DFT results

Ca3Ni4Ga4 (I-43m), r2SCAN structure by hybrid DFT (HSE06) => ⟨v_F⟩ 5.27 ×10⁵ m/s
cubic V3Ga2N (P4132), r2SCAN-relaxed structure by LAK (remark: a lower, magnetic state may exist) => ⟨v_F⟩ 1.67 ×10⁵ m/s
orthorhombic HfGa (Pbcm), crystal structure from r²SCAN, lattice constants ordered c < b < a by DFT (PBEsol) => ⟨v_F⟩ 2.95 ×10⁵ m/s
rhombohedral Li8Pb3 (R-3m), r2SCAN-relaxed structure by r²SCAN + spin-orbit coupling => ⟨v_F⟩ 7.25 ×10⁵ m/s